Within DFT (LDA), C15 NbCr2 in Fd-3m is found to have a density of states within about 0.4 eV of the Fermi energy of 1.128 states/eV per atom.
Within DFT-PBEsol, RhZnTi4 in P4/nmm, #129 (superlattice, 2/2 stacking) is found to have a density of states within about 0.4 eV of the Fermi energy of 0.734 states/eV per atom.
RhZr in Cmmm, #65 was studied in DFT-r2SCAN, where its density of states within about 0.4 eV of the Fermi energy equals 0.820 states/eV per atom.
FeMnMo2V4 in Pmm2, #25 was studied in DFT-r2SCAN (remark: doubtful: the cells may be in different spin or electronic states, so their differences needn't come from the stated change), where its density of states within about 0.4 eV of the Fermi energy equals 0.619 states/eV per atom.
rock-salt ScN in Fm-3m was studied in revTPSS, where its density of states within about 0.4 eV of the Fermi energy equals 0.037 states/eV per atom.
Within WC, SnPt2SrSi in P4/nmm, #129 (remark: doubtful: the cells may differ in a second way, such as a distortion that only some of them made, so their differences needn't come from the stated change) is found to have a density of states within about 0.4 eV of the Fermi energy of 0.441 states/eV per atom.
PbSnTe2 in P-3m1, #164 (superlattice, 3/3 stacking) was studied in DFT-PBEsol, where its density of states within about 0.4 eV of the Fermi energy equals 0.204 states/eV per atom.
PtNiNb2 in P2/m, #10 (superlattice, 2/2 stacking) was studied in DFT-r2SCAN, where its density of states within about 0.4 eV of the Fermi energy equals 0.890 states/eV per atom.
Within r2SCAN+SOC, GaHf2C in R-3m, #166 is found to have a density of states within about 0.4 eV of the Fermi energy of 0.270 states/eV per atom.
Al3RuNi in Cmmm, #65 (superlattice, 1/1 stacking) was studied in DFT-r2SCAN, where its density of states within about 0.4 eV of the Fermi energy equals 0.437 states/eV per atom.
molybdenum monoarsenide in I4_1md, #109 was studied in LAK, where its density of states within about 0.4 eV of the Fermi energy equals 0.613 states/eV per atom.
Within DFT-r2SCAN, Pd3CuAgSb in Pmma (2 + 2 superlattice) is found to have a density of states within about 0.4 eV of the Fermi energy of 0.397 states/eV per atom.